triclinic LiCsTeBr$_5$Cl (space group P1) | PET-OMAD-S (machine-learned potential) | enthalpy of formation -1.12 eV/atom
orthorhombic AlAuSeTe (space group I2$_1$2$_1$2$_1$) | PBEsol | enthalpy of formation -0.32 eV/atom
tetragonal AgLaF$_4$ (space group P4/mmm) | PBEsol | enthalpy of formation -3.04 eV/atom
cubic Ge$_3$Sn$_5$ (space group P$\bar{4}$3m) | PET-OMAD-S (machine-learned potential) | enthalpy of formation 0.04 eV/atom
tetragonal Ag$_2$BeI$_4$ (space group I$\bar{4}$2m) | PET-OMAD-S (machine-learned potential) | enthalpy of formation -0.48 eV/atom
rhombohedral Bi$_2$ScNaO$_6$ (space group R3) | SevenNet-0 (machine-learned potential) | enthalpy of formation -1.79 eV/atom
tetragonal InCsS$_2$ (space group I4/mcm) | HSE06 (remark: doubtful: it includes the strain energy of another functional's geometry) | enthalpy of formation -1.01 eV/atom
trigonal Al$_2$InN$_3$ (space group P3m1) | r²SCAN | enthalpy of formation -1.01 eV/atom
monoclinic In$_2$Tl$_3$Cl$_2$Br$_3$ (space group Cm) | PBEsol | enthalpy of formation -0.83 eV/atom
Ta4Zr2C3 (space group P3m1) | r²SCAN+SOC | enthalpy of formation -0.69 eV/atom
MoRuNi2 (space group Pmm2) | BLYP (remark: doubtful: it includes the strain energy of another functional's geometry) | enthalpy of formation 0.03 eV/atom
tetragonal AgSr$_2$LiO$_4$ (space group P4/mmm) | MACE-MPA-0+D3(BJ) (machine-learned potential) | enthalpy of formation -2.02 eV/atom
rhombohedral CsAsSTe (space group R3m) | LDA | enthalpy of formation -0.53 eV/atom
trigonal GaIn$_3$PAs$_3$ (space group P3m1) | PBEsol | enthalpy of formation -0.20 eV/atom
monoclinic In$_2$HgTe$_2$Se$_2$ (space group P2) | r²SCAN | enthalpy of formation -0.49 eV/atom
tetragonal AlCaSr (space group P4/nmm) | PET-MAD-S 1.6 (machine-learned potential) | enthalpy of formation -0.12 eV/atom